DFT results

compound	space group	case	functional	remark	result
Pt2SSe2Te	Cm	-	HISS	-	density of states within about 0.4 eV of the Fermi level 0.085 states/eV per atom
FrICl₂	R3̄m	-	rVV10	-	mean electron effective mass 0.68 electron masses
Ga₄TeSe₃	P2₁/m	I_Te, site fraction 1/4	HSE06+D3(BJ)	-	calculated widest gap near the Fermi level 1.185 eV; calculated gap between filled and empty levels 0.000 eV
Sc3Hf2ZrN6	C2/m	(010) surface, 4.8 Å film	HSE06	doubtful: it includes the strain energy of another functional's geometry	surface energy 3.29 J/m²